DFT results

formula, space group, case, functional, remark, result
BaNiO2, "Cmcm, #63", +2.4% (100) biaxial strain, rigid-ion Morse (force field), doubtful: it relaxed to a cell whose proportions differ from the given one's by over 8%, energy relative to the unstrained structure 7.367 meV per atom; mean in-plane stress σ∥ (positive = tensile) 2.730 GPa
BaCaN4, "C2, #5", +1.5% shear deformation between [001] and [010], PET-MAD-S 1.6 (machine-learned potential), -, energy relative to the unstrained structure 0.422 meV per atom; τ 0.526 GPa
lutetium tantalate (LuTaO4), "Cmc21, #36", uniaxial strain ∥ [001]: +1%, PET-MAD-S 1.6+D3(BJ) (machine-learned potential), -, energy relative to the unstrained structure 0.823 meV per atom; stress along the uniaxial loading direction (positive for tension) 2.056 GPa
orthorhombic KCNS, -, uniaxial strain ∥ [100]: +3%, LDA, -, energy relative to the unstrained structure 1.436 meV per atom; stress along the uniaxial loading direction (positive for tension) 0.836 GPa
CSi5, C222, +4.5% biaxial strain in the (010) plane, GFN1-xTB (tight binding), -, energy relative to the unstrained structure 34.59 meV per atom; mean in-plane stress σ∥ (positive = tensile) 6.618 GPa
Cu2NbVO6, "R3, #146", uniaxial strain ∥ [0001]: -4.5%, PBEsol, -, energy relative to the unstrained structure 10.12 meV per atom; stress along the uniaxial loading direction (positive for tension) -6.423 GPa
In3Ga5Sb5As3, "Pmm2, #25", +1.5% (100) biaxial strain, r2SCAN, -, energy relative to the unstrained structure 4.350 meV per atom; mean in-plane stress σ∥ (positive = tensile) 1.657 GPa
KNa2YCl6, "R3, #146", +3% (0001) biaxial strain, PBEsol, -, energy relative to the unstrained structure 3.665 meV per atom; mean in-plane stress σ∥ (positive = tensile) 0.901 GPa
CaCoF5, "C2/m, #12", "-3% biaxial strain in (001), no Poisson relaxation", MACE-MPA-0 (machine-learned potential), doubtful, energy relative to the unstrained structure 15.44 meV per atom; mean in-plane stress σ∥ (positive = tensile) -5.650 GPa
Ca2B2SiO7, P-421m, +2% uniaxial strain along [100], PET-OMAD-S (machine-learned potential), -, energy relative to the unstrained structure 3.028 meV per atom; stress along the uniaxial loading direction (positive for tension) 4.795 GPa
cesium iodate (CsIO3), "R3m, #160", -0.8% (0001) biaxial strain, PET-OMat-S (machine-learned potential), -, energy relative to the unstrained structure 0.412 meV per atom; mean in-plane stress σ∥ (positive = tensile) -0.380 GPa
CaBi2O6, "P-31m, #162", -0.5% (10-10) biaxial strain, r2SCAN, -, energy relative to the unstrained structure 0.445 meV per atom; mean in-plane stress σ∥ (positive = tensile) -0.696 GPa
hexagonal strontium nickelate, -, +2.4% (11-20) biaxial strain, AM05, -, energy relative to the unstrained structure 9.553 meV per atom; mean in-plane stress σ∥ (positive = tensile) 5.208 GPa
TiFe4Ir, F-43m, +2.4% uniaxial strain along [001], MACE-MPA-0 (machine-learned potential), -, energy relative to the unstrained structure 4.531 meV per atom; stress along the uniaxial loading direction (positive for tension) 4.740 GPa
Cu2InGa4, "C2/m, #12", +1.5% (100) biaxial strain, PET-OMAD-S (machine-learned potential), -, energy relative to the unstrained structure 1.812 meV per atom; mean in-plane stress σ∥ (positive = tensile) 1.019 GPa
hexagonal lanthanum(III) oxide, -, +1.2% shear deformation between [0001] and [1-100], PBEsol, -, energy relative to the unstrained structure 0.460 meV per atom; τ 0.789 GPa
Sr2CuGaO3S, "P4/nmm, #129", +5.4% shear deformation between [001] and [110], SevenNet-l3i5 (machine-learned potential), -, energy relative to the unstrained structure 6.550 meV per atom; τ 2.585 GPa
Ni5Ag3In4, "P3m1, #156", uniaxial strain ∥ [11-20]: +4.5%, r2SCAN, doubtful, energy relative to the unstrained structure 3.629 meV per atom
Sc2TiNbGe2, "P-4m2, #115", -3% (001) biaxial strain, PET-OMAD-S (machine-learned potential), -, energy relative to the unstrained structure 19.38 meV per atom; mean in-plane stress σ∥ (positive = tensile) -6.009 GPa
V2WN3, "P3, #143", -1% (0001) biaxial strain, CHGNet 0.3.0 (machine-learned potential), -, energy relative to the unstrained structure 3.866 meV per atom; mean in-plane stress σ∥ (positive = tensile) -2.908 GPa
PbCdSnTe3, "P3m1, #156", +1.2% (0001) biaxial strain, r2SCAN, -, energy relative to the unstrained structure 1.815 meV per atom; mean in-plane stress σ∥ (positive = tensile) 0.770 GPa
β-HgS, F-43m, +2.4% uniaxial strain along [110], PBEsol, -, energy relative to the unstrained structure 1.981 meV per atom; stress along the uniaxial loading direction (positive for tension) 1.088 GPa
Pt5Zn3, "Cmmm, #65", "uniaxial strain ∥ [001]: +2%, transverse dimensions constant", MACE-MPA-0 (machine-learned potential), -, energy relative to the unstrained structure 4.495 meV per atom; stress along the uniaxial loading direction (positive for tension) 4.755 GPa
Ti3Fe4Ga, "P4/mmm, #123", +3% (001) biaxial strain, r2SCAN, -, energy relative to the unstrained structure 27.43 meV per atom; mean in-plane stress σ∥ (positive = tensile) 11.79 GPa
Ge4SeTe3, Pm, +1.6% uniaxial strain along [100], rev-vdW-DF2, -, energy relative to the unstrained structure 9.653 meV per atom; stress along the uniaxial loading direction (positive for tension) 1.256 GPa
pyrochlore indium germanate, -, uniaxial strain ∥ [110]: -1.2%, PBEsol, -, energy relative to the unstrained structure 1.112 meV per atom; stress along the uniaxial loading direction (positive for tension) -2.646 GPa
Cr3Ge, "Pm-3n, #223", -4.5% (111) biaxial strain, LAK, -, energy relative to the unstrained structure 78.24 meV per atom; mean in-plane stress σ∥ (positive = tensile) -24.37 GPa
delafossite CuInO2, R-3m, +1.12% shear strain between [0001] and [11-20], PBEsol+D3, -, energy relative to the unstrained structure 0.050 meV per atom; τ 0.108 GPa
RbUO3Cl, "P21/m, #11", uniaxial strain ∥ [100]: +2%, PBEsol, -, energy relative to the unstrained structure 1.075 meV per atom; stress along the uniaxial loading direction (positive for tension) 0.821 GPa
Sn7S2Se2Te3, "C2/m, #12", uniaxial strain ∥ [100]: +3%, PET-OMAD-S (machine-learned potential), -, energy relative to the unstrained structure 5.387 meV per atom; stress along the uniaxial loading direction (positive for tension) 1.935 GPa
Pb2CdSnS4, "P4mm, #99", +1% (001) biaxial strain, BEEF-vdW, -, energy relative to the unstrained structure 1.665 meV per atom; mean in-plane stress σ∥ (positive = tensile) 1.105 GPa
InGaPSb, "R3m, #160", uniaxial strain ∥ [11-20]: +3%, PBEsol, -, energy relative to the unstrained structure 5.032 meV per atom; stress along the uniaxial loading direction (positive for tension) 1.931 GPa